First-principles data

When the (10-1) surface of RhSnBr5 in P21 is calculated with r2SCAN meta-GGA, the E_surf is 0.0 J m-2.
We ran r2SCAN meta-GGA on Ba4Y2Cu6O13 in Pmmm and found that its theoretical density is 6.28 g/cm3, its atomisation energy per atom is 5.16 eV/atom and its density of states at the Fermi level is 0.26 per eV per atom.
We ran r2SCAN meta-GGA on Hf7Zr8WO32(111) in I-42m, no. 121 and found that its E_surf is 1.3 J m-2.
When AlSiAsO6 in P4_2nm, no. 102 is calculated with r2SCAN meta-GGA, the volume per atom is 9 Å^3/atom.
When LiAgHgSnS4 in I-4, no. 82 is calculated with r2SCAN meta-GGA, the net magnetization is 0.0 μB per atom.
We ran r2SCAN+rVV10 on Ti2MoTe2S4 in R-3m, no. 166 and found that its E_form is -1.1 eV/atom.
When Mg2RhTiTaO8(100) in C2, no. 5 (slab: large) is calculated with the study of adsorption in HSE06 (starting from r2SCAN's structures) (remark: at this coverage), the HSE06 adsorption energy of OH is 1.65 eV.
When NaCa14B5N15 in P4, no. 75 is calculated with r2SCAN meta-GGA, the modulus of rigidity (G) is 29 GPa and the Young's modulus E is 78 GPa.
We ran r2SCAN meta-GGA on Bi4Co6O19 in I23, no. 197 and found that its E_form is -1.1 eV/atom.
When ordered MgSe0.75S0.25 in P-43m, no. 215 (start: r²SCAN) is calculated with G0W0 from r2SCAN, the smallest direct energy gap from single-shot GW with r²SCAN orbitals and eigenvalues is 4.77 eV and the ΔE_g (direct minus fundamental, G0W0 from r²SCAN) is 0.00 eV.
We ran r2SCAN+rVV10 on K3BiO in P2_1/m, no. 11 and found that its modulus of rigidity (G) is 8 GPa and its Young's modulus E is 20 GPa.
We ran DFT (PBEsol) on Hf4N5H2 in P-3m1, no. 164 and found that its compression modulus is 109 GPa.